SnVO$_{4}$ (Cmmm), temperature: 300; Boltzmann equation in PET-OMat, on a structure that the potential relaxed and DFT didn't; mode-averaged relative phonon linewidth ⟨Γ/ω⟩ (MLFF + BTE, 300 K): 1.57 %; coherence (tunnelling) conductivity normalised to total κ$_{L}$ at 300 K (BTE, MLIP force constants): 1.67 %; four-phonon scattering rate normalized to the total rate for heat-carrying phonons at 300 K (BTE with MLP force constants): 4.3 %; phonon mean-free-path at a normalised accumulated thermal conductivity of 0.5 at 300 K (Peierls–Boltzmann equation, ML interatomic potential): 46.0 nm